Computed values

silver sulfide (Ag₂S) in P2₁2₁2₁, #19 | r²SCAN+rVV10 | magnetization M 0.0 μB/atom
PKU-5 (Al4B6O15) | DFT-r2SCAN | magnetization M 0.0 μB/atom